At the r2SCAN+D3(BJ) level, a 2D sheet of MoSTe (R3m, no. 160) (1 ML) shows an electron effective mass of 0.64 m_e.
At the PBEsol level, ScInAlN3 (P3m1) shows an electron effective mass of 0.53 m_e.